Calculated properties

InGaAl₂Se₆ [R3] by MACE-MPA-0 (machine-learned potential) (remark: without LO-TO splitting) => ω_max(Γ) 255 cm⁻¹
Ag2CuBr3 [P-3m1] by GGA-PBEsol => E_f -0.31 eV per atom
Co3Pd2Ni3 [Pm] by GGA-PBE => net magnetic moment μ 1.02 μ_B/atom
SiCl₃ [C2/m], +6.75% shear strain between [010] and [100] by r2SCAN+D3(BJ) => calculated E_g (direct) 5.480 eV
Sn₂ZrPbO₆ [Fm3̄m] by MACE-MPA-0 (machine-learned potential) => mean atomic volume 15.0 Å^3/atom
Sr2VTaO6 [I4/m] by r²SCAN => net magnetic moment μ 0.00 μ_B/atom
GeSi₂O₆ [C2], -2.4% uniaxial strain along [001] by GGA-PBE => cell parameter a 8.876 Å, b-axis length 5.023 Å, lattice parameter c 5.442 Å, crystal density 3.078 g/cm³, average nearest-neighbour interatomic distance 1.644 Å, mean strain normal to the load axis 0.565 %
TiTaMo4 [P2/m], -1.5% biaxial strain in the (001) plane by r²SCAN => longest center-to-vertex distance in the Ti coordination polyhedron 3.151 Å, ε_zz (z normal to the (001) plane) 1.681 %
Sr₂TiSnO₆ [I4/m], +1.2% biaxial strain in the (001) plane by GGA-PBE => cell parameter a 5.718 Å, lattice parameter c 8.039 Å, crystal density 5.533 g/cm³, average nearest-neighbour interatomic distance 2.123 Å, smallest first-neighbour distance of tin 2.059 Å, longest center-to-vertex distance in the Sn coordination polyhedron 2.088 Å
Cu₂CoSnSe₄ [C2] by GGA-PBEsol => E_f -0.07 eV per atom
Al₄N₃P [Pm], +1.5% biaxial strain in the (001) plane by GGA-PBE => ΔE vs. the undeformed cell 4.884 meV per atom, half-trace of the in-plane stress tensor (compression negative) 4.103 GPa
NbMoN₂ [P6̄m2], at 10 GPa by r2SCAN+rVV10 => calculated bandgap 0.00 eV